First-principles data

## SrAu2AgAl2 (space group P-3m1), (10-10) surface, 11.5 Å film
TM results
E_vac − EF: 4.24 eV

## AgAl (space group Fd-3m), (001) surface, 8.0 Å film
HISS results
E_vac − EF: 4.29 eV